Task: estimate the RPBE//rev-vdW-DF2 result for the dissociation step *Ti(CH$_3$)(NH$_3$)Cl$_3$ → *Ti(CH$_3$)Cl$_3$ + *NH$_3$ on the (100) facet of TiN terminated by both N and Ti (remark: only an estimate, as no saddle converged).
Answer: energy barrier for the surface reaction from the adsorbed initial state 0.46 eV

Task: estimate the r2SCAN with spin–orbit coupling + Boltzmann transport with a constant mean free path result for La3PbC in Pm-3m (r2SCAN structure) (remark: the same calculation in r2SCAN missed its lab check).
Answer: initial slope dρ_H/dB of the ordinary Hall resistivity at 295 K (negative if electron-like) -7.25 ×10⁻¹⁰ m³/C

Q: What does DD-RSH-CAM give for interstitial Mo in AlSb in F-43m (remark: a lower state may be missing; a charge may not be stable; this method missed its lab check)?
A: The max. stable charge state q is 2 e.

Q: What does rev-vdW-DF2 give for a monolayer of WSe$_2$ atop a polar In$_2$S$_3$ monolayer isostructural with α-In$_2$Se$_3$ (2×2 top layer, 30° interlayer rotation, √3×√3 polar bottom layer strained to fit, its intrinsic dipole pointing away from WSe$_2$ above its sixfold side) (remark: not checked against measurements; rough, as the gap is nearly or fully closed)?
A: The top of the WSe$_2$ valence band referred to the vacuum level under the polar layer is -4.359 eV, the energy of the WSe$_2$ conduction band minimum minus that of the polar layer is 1.633 eV and the E$_C$ of WSe$_2$ relative to E$_{vac}$ on the polar-layer side of the stack is -2.731 eV.

Task: estimate the r2SCAN+rVV10 result for an F atom (bonded to C; F-C 1.37 Å; one of 4 alike) of intact adsorbed hexafluorobutadiene on clean Si-Co-Si trilayer-terminated CoSi$_2$(111) (surface coverage 0.91 nm⁻²) (remark: at best metastable, as a reacted form is lower).
Answer: vertical position with respect to the top non-H surface atom prior to adsorption 2.5 Å

Q: What does HSE06 on r2SCAN geometries give for an O atom (bonded to 2 In and 2 Zn; 3.16 Å from the defect) at an O vacancy (charge +2; the missing O was bonded to 1 In and 3 Zn; nearest metals Zn at 2.3 Å, Zn at 2.3 Å, Zn at 2.5 Å, In at 2.5 Å and Zn at 3.0 Å) in amorphous In-Zn-O with In:Zn = 1:1 (remark: such values missed their lab check; a learned potential made the glass)?
A: The ¹⁷O C_Q is 3.25 MHz.

Task: estimate the r2SCAN meta-GGA result for NiAl in Pm-3m (in shear on (123) along [-1-11], other stresses relaxed).
Answer: Cauchy shear stress τ under 21% shear deformation 6.45 GPa, Cauchy shear stress τ under 24.5% shear deformation 7.07 GPa, Cauchy shear stress τ under 28% shear deformation 7.49 GPa, Cauchy shear stress τ under 29.8% shear deformation 7.91 GPa, Cauchy shear stress τ under 31.5% shear deformation 8.09 GPa and Cauchy shear stress τ under 35% shear deformation 8.30 GPa

Task: estimate the harmonic transition-state theory on r2SCAN+rVV10//rev-vdW-DF2 result for the dissociation step MoO(NH$_3$)Cl$_3$(ad) → MoOCl$_3$(ad) + NH$_3$(ad) on β-Mo$_2$N(001) with mixed Mo/N termination (remark: the same calculation in rev-vdW-DF2 missed its lab check on barriers; the program warned about an electronic state; a lower minimum than the products' lies just after the saddle; only an estimate, as no saddle converged).
Answer: log₁₀(k_−1/s⁻¹), reverse step, per site with θ = 1 for each reacting adsorbate, T = 300 °C 3.9

Task: estimate the r2SCAN+rVV10 with PBEsol's Born charges and ε∞ result for rutile-phase TiO$_2$ containing 2 Sc in place of Ti and 1 vacant O site per 12 formula units (lowest arrangement found, stress-free, space group Pm, the ideal rutile cell's axes a ≤ b, single domain at 0 K and fixed strain) (remark: this method missed its lab check; the rutile cell can't hold a distortion that may lower it; seems to include a switch that may be irreversible; the cell is polar, so this may be a frozen ferroelectric's response; undoped rutile TiO2 comes out much too soft).
Answer: ΔD/(ε$_0$ ΔE) along c between E = ±1 MV/cm 150, electric polarisation induced by a 1 MV/cm field in the less polarisable sense of the c axis 5.79 μC/cm², stored energy density at 1 MV/cm along c (stiffer field polarity) 2.77 J/cm³, electric polarisation induced by a 1 MV/cm field in the more polarisable sense of the c axis 20.53 μC/cm² and volumetric energy density stored on charging to 1 MV/cm along c with the softer bias polarity 9.31 J/cm³

Task: estimate the optB88-vdW//r2SCAN+rVV10 result for the reaction MoO2Cl2 → MoOCl2* + O* on Si(100)-(2×1):H with one H per dimer atom (1.18 nm² supercell) (remark: r2SCAN+rVV10 missed its lab check on barriers; a lower, reacted state exists; a spin crossing wasn't calculated; a structure isn't fully relaxed; the path was followed in a higher electronic state).
Answer: activation barrier from the adsorbed state 1.13 eV

Q: What does r2SCAN+rVV10 give for a top In atom (originally bonded to 3 O and 3 F) carrying 2 H (the surface has 2 F fewer) on fluorinated (111) facet of bixbyite In$_2$O$_3$ carrying 3.4 F per square nanometre (1.78 nm² surface cell) (remark: a state may be metastable)?
A: The Bader charge of the In atom is 1.80 e, the overall QTAIM (Bader) charge of the ligands is -0.92 e, the Δz(In), outward positive is 0.11 Å, the bond length from the In atom to its nearest bonded surface atom is 2.12 Å and the number of bonds still linking the In atom to the surface is 4.

Task: estimate the PBEsol + Boltzmann transport with a constant mean free path result for GaZnLa in P6$_3$/mmc (at the r2SCAN equilibrium geometry) (remark: the same calculation in r2SCAN missed its lab check; the mean Hall coefficient's sign depends on the scattering that is assumed).
Answer: ordinary R$_H$ (B ∥ a, B → 0, 295 K) 2.65 ×10⁻¹⁰ m³/C, weak-field ordinary Hall constant at 295 K for a c-axis field (positive if hole-like) -0.868 ×10⁻¹⁰ m³/C and 295 K ordinary Hall coeff. (low field, avg. over directions, − for electrons, + for holes) 1.48 ×10⁻¹⁰ m³/C

Task: estimate the PBEsol ΔSCF on r2SCAN geometries result for the C$_{\mathrm{O}}$–C$_{\mathrm{O}}$ pair in ordered Hf$_{0.5}$Zr$_{0.5}$O$_2$ in Pc (polar orthorhombic phase, Hf and Zr in alternate (001) planes, charge 0, on the O site with 2 Hf at 2.12 to 2.24 Å and 2 Zr at 2.15 to 2.26 Å and the O site with 2 Hf at 2.13 to 2.25 Å and 2 Zr at 2.13 to 2.26 Å, atom: C with 1 C at 1.36 Å, 2 Zr at 2.19 to 2.23 Å and 2 Hf at 2.45 to 2.82 Å, part of the defect) (remark: such values missed their lab check).
Answer: C 1s core-level shift with respect to C_O in the -2 charge state 2.97 eV

Task: estimate the r2SCAN+rVV10 result for the reaction SiH2Cl* → SiH2* + Cl* (decomposition of an adsorbed fragment; the group's Cl moves to a surface Ge atom that is three or more bonds from its site, and its Si atom bonds to a surface Ge atom that is two bonds from its site) at the two atoms of one dimer (Ge-SiH2Cl and Ge-Cl) on Si(001) 2×1 surface with the first layer replaced by Ge, without co-adsorbates (2.36 nm² surface cell).
Answer: d(Cl–Ge) at the TS (bond formed) 2.40 Å, d(Si–Ge) at the TS (bond formed) 2.78 Å, d(Si–Cl) at the TS (bond cleaved) 2.59 Å and minimum possible magnitude of the imaginary frequency at the saddle point 168 1/cm

Task: estimate the r2SCAN with HSE06 band edges result for the C$_{\mathrm{Zn}}$ defect in zinc(II) oxide (remark: a further charge may be stable).
Answer: max. stable charge state q 2 e and minimum stable charge state 0.00 e

Task: estimate the transition-state theory on r2SCAN+rVV10 result for the reaction WF6 → WF5* + F* at a full inhibitor layer of acetic acid (bound by AcOH + OH* → C2H3O2* + H2O; 5.4 per nm²) on amorphous Al2O3 with 7.2 OH per nm² (1.11 nm² cell, gas at 10 Pa) (remark: not checked against measurements; from a constrained structure, not a true saddle; one patch of a glass that a learned potential made; other bonds change too; the product can fall back, so it assumes a further step that takes 1 s; the reference layer relaxed to a lower form; the slab has a lower form; with estimated vibrations).
Answer: common logarithm of the net per-site reaction rate in s⁻¹ at 250 °C, competition from other reactions ignored -15.6, common logarithm of the net per-site reaction rate in s⁻¹ at 400 °C, competition from other reactions ignored -15.0 and common logarithm of the net per-site reaction rate in s⁻¹ at 550 °C, competition from other reactions ignored -14.7

Q: What does HSE06-D3(BJ)//r2SCAN+rVV10 with a CCSD(T) cluster correction give for the reaction N-SiH2I* + H → N-SiH2* + HI (ligand's removal by a hydrogen atom; following N-H* + SiH2I2 → N-SiH2I* + HI; the grafted Si is bonded to one NH of the surface) on β-Si$_3$N$_4$(0001) with respective NH$_2$ and NH surface densities of 6.0 and 6.0 nm⁻² (1.50 nm² supercell) (remark: not checked against measurements; no other adsorption site was searched)?
A: The reactant adsorption energy (negative if bound) is -0.05 eV.

Task: estimate the scalar-relativistic MP2 result for an isolated pair of neutral Nb and Ru atoms (lowest electronic state found, head-on collision, by centre-of-mass energy) (remark: not checked against measurements; far from CCSD(T), as second order isn't enough).
Answer: turning-point distance for a collision energy of 1 eV 1.522 Å, turning-point distance for a collision energy of 3 eV 1.498 Å and turning-point distance for a collision energy of 10 eV 1.426 Å

Q: What does HSE06 on r2SCAN+rVV10 geometries give for NaCl-type AlN with 12.5% Ca and 12.5% Ti substitution on the cation sublattice (zero external stress, random alloy modelled by one Al$_{36}$Ca$_6$Ti$_6$N$_{48}$ SQS) (remark: this method missed its lab check)?
A: The computed band gap E$_g$ (counting any defect levels) is 2.0 eV.

Q: What does r2SCAN-D4/SMD//B3LYP-D4 give for the aqueous cleavage of the Sn-O bond of Sn(OH)3-OZn(OH)(H2O)2 (a cluster model of an oxide of In, Ga, Zn or Sn, such as IGZO or ITO) by HF (microsolvated by 3 extra waters, 1 mol/L etchant, metal binds the entering ligand first) (remark: this method missed its lab check; the metal has fewer neighbors than in many solids, so may react far more easily than its film; the metal may hold too few waters; ωB97M-V's barriers on metals are below measured ones; forms with a further bridge, which can be much lower, were left out)?
A: The Gibbs free energy barrier at 25 °C (largest rise from the reactants or any preceding minimum) is 62.8 kJ mol⁻¹ and the log10 of the Eyring rate constant per bond (s⁻¹) at 25 °C and 1 M etchant is 1.8.

Q: What does r2SCAN+rVV10//rev-vdW-DF2 give for the reaction AlH3Cl* → AlH3* + Cl* on Mo(110) (remark: this method puts whole depositions too far uphill; a bond is so stretched that an adsorbate may be little more than its pieces)?
A: The ΔE$_{rxn}$ (species adsorbed separately) is -0.49 eV.

Q: What does r2SCAN ΔSCF on r2SCAN+rVV10 geometries give for a surface In atom (bonded to 3 O, and to C of the adsorbate; 0.5 Å below the adsorbate-free surface's top heavy atom) beside reacted MgCp2 (split into C5H5Mg (on O and Zn) and C5H5 (on In)) on clean amorphous InGaZnO$_4$ (surface coverage 0.86 nm⁻²) (remark: its lab check passed, but had no case like this; one small patch, and a learned potential made the glass; its calibration, in a metal, may not carry over; other products may be lower)?
A: The binding energy E$_b$ of the indium 3d5/2 level with respect to the vacuum level of the surface without adsorbates (calibrated to one measured line) is 450.23 eV.

Q: What does r2SCAN meta-GGA give for polar orthorhombic (Pca21) ZrO2 with Y on 12.5% of the cation sites and compensating vacancies on 3.12% of the O sites, with the dopants clustered on neighbouring sites (stress-free, Zr28Y4O62 cell, single domain, axis 1 the long one and 3 along the polarization as counted from fluorite) (remark: not checked against measurements; the polar phase is strongly distorted)?
A: The piezoelectric strain coefficient d$_{33}$ is 1.2 pm/V, the piezoelectric strain coefficient d$_{31}$ is -0.9 pm/V, the piezoelectric strain coefficient d$_{32}$ is -2.8 pm/V, the piezoelectric strain coefficient d$_{15}$ is 2.0 pm/V, the piezoelectric strain coefficient d$_{24}$ is 12.9 pm/V and the effective piezoelectric coefficient d33,f of a clamped film along c is -0.05 pm/V.

Q: What does ωB97M-V//ωB97X-D3(BJ) give for the breakup of the free negative ion MoCl$_3$I⁻ into MoCl$_2$I and Cl⁻ fragments (remark: not checked against measurements)?
A: The E$_{diss}$ at 0 K is 2.79 eV.